With optB86b-vdW on r2SCAN geometries, we obtain for titanium incorporated on the niobium sublattice (Ti_Nb) in niobium disilicide (P6222, No. 180) (rich limits set by the pure elements or spontaneous vacancies, ignoring other compounds) (remark: not checked against measurements) a solution energy (Nb-rich, Ti from bulk Ti) of -0.11 eV and a solution energy (Si-rich, Ti from bulk Ti) of -1.71 eV.